Simulation summary

| crystal | space group | system | functional | remark | result |
|---|---|---|---|---|---|
| Si–O bond cleavage in the low-k organosilicate cluster model Si(CH3)2(OH)–OSi(OH)3 by two HF molecules in aqueous solution | - | 1 M pre-complexed etchant, +3 explicit H2O, associative route | PBE0-D3(BJ)/SMD//B3LYP-D4 | this method missed its lab check; the change with temperature is unreliable | log₁₀(k_TST/s⁻¹) per bond (80 °C, [preassociated etchant] = 1 M) 1.2 |
| loss of one H atom from adsorbed SiHCl2 to the Rh(100) surface, leaving SiCl2* and H* | - | - | r2SCAN+rVV10//rev-vdW-DF2 | the same calculation in rev-vdW-DF2 missed its lab check; the saddle is mainly another motion than the bond's breaking | transition-state energy relative to the adsorbed reactant 0.17 eV |
| reaction of adsorbed Ni(tmeda)Cl2 with adsorbed AlH3 to give adsorbed Ni(tmeda)Cl and adsorbed AlH3Cl on Al-terminated Ni2Al3(10-11) | - | tmeda: tetramethylethylenediamine | rev-vdW-DF2 | this method missed its lab check; an earlier saddle may be higher | transition-state energy relative to the separately adsorbed reactants 0.62 eV |
| zinc-blende GaAs | - | S_As-Si_As associate, charge 0, atom: S with 4 Ga at 2.46 to 2.54 Å, part of the defect | PBEsol ΔSCF on r2SCAN geometries | such values missed their lab check, which had only other elements; one k-point can split like atoms by about 0.3 eV | S 2p BE shift referenced to the sulfur-on-arsenic defect with charge +1 -0.26 eV |
| surface reaction SiH2I2_ad → SiHI2_ad + H_ad on Si-terminated WSi2(112) (tetragonal phase) in the presence of 8.0 coadsorbed Cl per nm² | - | in-plane cell area 1.24 nm² | RPBE//rev-vdW-DF2 | the surface itself rearranges; the layer rearranges into a lower form than its reference; the layer has a lower arrangement that the search missed; counts from the reactant's rearranged layer; the top may be too high, as its layer is in a higher form than the reactant's; may include a further rebuilding of the surface; no saddle was found on the path | maximum of the proposed path's energy profile (separately adsorbed products set to zero) 0.26 eV |
| amorphous SiO2 with a free OH density of 1.4 nm⁻² | - | etch step (*O)2Si(OH)2 + H2O(g) → (*O)Si(OH)3 + *OH (H2O breaking the Si-O back bond, with a neighbouring group of the surface as the proton's relay; once the site has reacted with 1 H2O), Si site, reactant r(Si-O) = 1.61, 1.63, 1.63, 1.64 Å, rupture of the 1.63 Å bond, A_cell = 1.45 nm² | HSE06-D3(BJ)//r2SCAN+rVV10 with a ωB97M-V cluster correction | not checked against measurements; one patch of a glass that a learned potential made; one site of one small amorphous model; the surface is metastable, as it has a lower form | energy of adsorption before reaction (negative = favourable) -0.68 eV |
| free-standing (010) slab of monoclinic (P21/c) Hf0.5Zr0.5O2 with 5 cation layers | - | alternating Hf and Zr planes, bare surfaces | r2SCAN+rVV10 | not checked against measurements | surface energy γ (mean of both faces) 1.69 J/m²; excess energy over the monoclinic bulk crystal (space group P21/c) 561.1 meV per cation; magnitude of the vacuum-level step across the film 0.01 eV |
| Si3N4(0001) (β phase, NH2: 6.0 nm⁻², NH: 6.0 nm⁻²) | - | C atom (in a molecule with no bond to the surface; bonded to 3 H and N; one of 4 alike) of intact adsorbed Mo(NtBu)2(NMe2)2, surface coverage 0.67 nm⁻² | HSE06 ΔSCF on r2SCAN+rVV10 geometries | not checked against measurements | C 1s core-level shift (CLS) vs. C bonded to 3 H and N in gas-phase Mo(NtBu)2(NMe2)2 -0.88 eV |
| theta-Al2O3 | - | N_O-Si_Al associate, charge +1, spin 1/2, on the Al site with 4 O at a mean 1.77 Å and the O site with 3 Al at a mean 1.79 Å, about C1 symmetry, nucleus: O with 3 Al at 1.77 to 1.88 Å, 2.58 Å from the atom with the most spin | r2SCAN on HSE06 geometries | - | ¹⁷O quadrupole coupling constant 2.55 MHz; ∫(ρ↑ − ρ↓) dV over the atom's Voronoi cell 0.074 electrons |
| abstraction reaction YCl3 + SiCl3 → YCl2 + SiCl4 in the gas phase | - | - | transition-state theory with Eckart tunneling on r2SCAN-D4//ωB97X-D3(BJ) | not checked against measurements; in ωB97M-V at 300 °C it's limited by the products' separation, so only an upper bound; overstated, as the saddle lies below the reactants | decadic logarithm of the reaction rate constant in cm³ per molecule per second at 100 °C in the high-pressure limit -20.3; decadic logarithm of the reaction rate constant in cm³ per molecule per second at 200 °C in the high-pressure limit -18.2; decadic logarithm of the reaction rate constant in cm³ per molecule per second at 300 °C in the high-pressure limit -16.7; decadic logarithm of the reaction rate constant in cm³ per molecule per second at 400 °C in the high-pressure limit -15.7 |
| amorphous Si2N2O with 1.7 NH2, 3.4 OH and 3.4 NH per nm² | - | F atom (bonded to Hf; accepting an H bond from O; one of 2 alike) of intact adsorbed HfF4, coverage 0.85 per nm² | HSE06 ΔSCF on r2SCAN+rVV10 geometries | not checked against measurements; one small patch, and a learned potential made the glass; the surface is metastable, as it has a lower form | F 1s binding energy shift relative to F bonded to Hf in gas-phase HfF4 -2.82 eV |
| aqueous cleavage of the Si-Ge bond of Si(OH)2-Ge on an edge of a ten-atom cage cut from silicon and capped with H, as on a (100) face, with Si elsewhere (a cluster model of SiGe) by water | - | 3 additional explicit water molecules, pure water, associative mechanism | PBE0-D3(BJ)/SMD//B3LYP-D4 | this method missed its lab check | ΔG(separated reactants → reactant complex) at 25 °C 2.7 kJ mol⁻¹; ΔG of TS1 for Si-O bond formation at 25 °C with respect to the separate reactants 50.3 kJ mol⁻¹; free-energy difference at 25 °C (first intermediate, an adduct, minus separated reactants) 44.6 kJ mol⁻¹; relative Gibbs energy of TS2 (Si-Ge cleavage and H transfer, 25 °C, separated reactants = 0) 48.3 kJ mol⁻¹; Gibbs energy of the 2nd intermediate with respect to the infinitely separated reactants at 25 °C (bond ruptured, new group attached to the centre) 41.3 kJ mol⁻¹; Gibbs free energy of TS3 (2 H transfers) relative to the separated reactants at 25 °C 41.7 kJ mol⁻¹ |
| surface reaction CH3NC(CH3)NCH* + O* ⟶ CH3NC(CH3)NC* + OH* on the Co(0001) slab | - | - | RPBE//rev-vdW-DF2 | - | transition-state energy relative to the separately adsorbed reactants 1.32 eV |
| IrAl | Pm-3m | random substitution of aluminum by silicon, 6.1 defects per 100 lattice sites, i.e. 12% of the Al sublattice | PBEsol | a cell changed shape, which a film might not allow | density 13.6 g/cm^3; volume change relative to the perfect crystal with the same number of lattice sites (uncertainty at least 0.5 percentage points) 0.2 % |
| A-type La2O3 | - | Ge_La-Si_La associate, charge +1, spin 1/2, about C1 symmetry, nucleus: La with 7 O at 2.31 to 3.01 Å, 4.88 Å from the atom with the most spin | r2SCAN on HSE06 geometries | this charge is never the stable one | ∫(ρ↑ − ρ↓) dV over the atom's Voronoi cell 0.004 electrons |
| amorphous In-Zn oxide (In:Zn = 1:5) | - | Zn atom (bonded to 4 O; 3.59 Å from the defect) (the higher in coupling of 2 such) at an O vacancy (charge +2; the missing O was bonded to 1 In and 3 Zn; nearest metals Zn at 2.4 Å, Zn at 2.5 Å, Zn at 2.7 Å, Zn at 3.1 Å and In at 3.1 Å) | LAK on r2SCAN geometries | such values missed their lab check; a learned potential made the glass; includes a lasting rearrangement of the glass | zinc-67 quadrupolar coupling C_Q 25.0 MHz |